Calculated properties

formula, case, functional, remark, result
"thermal ALD of HfSi on Si-terminated HfSi(210) (axes b < c < a) from Hf(CH3)2Cp2, then SiH3CH3", "doses: 10 Pa for 2 s then 100 Pa for 10 s, with 5 s purges", a mean-field microkinetic model on r2SCAN+rVV10//rev-vdW-DF2 (worse than guessing on published processes), "this model missed its lab check; the model has no sink for the precursor's carbon, so any that stays limits growth; no growth of HfSi, with solid SiC favoured; that may be false, as this functional puts deposition too far uphill", net Hf growth per cycle (400 °C) 0.00 atoms/nm²; net Si growth per cycle (400 °C) 0.00 atoms/nm²
"thermal ALD of HfN on Hf/N-terminated HfN(100) from HfCpCl3, then (CH3)2NNH2", "doses: 10 Pa for 2 s then 100 Pa for 10 s, with 5 s purges", a mean-field microkinetic model on r2SCAN+rVV10//rev-vdW-DF2 (worse than guessing on published processes), "this model missed its lab check; the model lacks some of a nitride's states, so a lack of growth may be false; growth from the precursor alone may be false; the model has no sink for the precursor's carbon, so any that stays limits growth; saturation is unsure, as dense layers rebuild the surface; no growth of HfN, with solid C favoured; that may be false, as this functional puts deposition too far uphill", net Hf growth per cycle (300 °C) 0.00 atoms/nm²; net N growth per cycle (300 °C) 0.00 atoms/nm²; net Hf growth per cycle (400 °C) 0.00 atoms/nm²; net N growth per cycle (400 °C) 0.00 atoms/nm²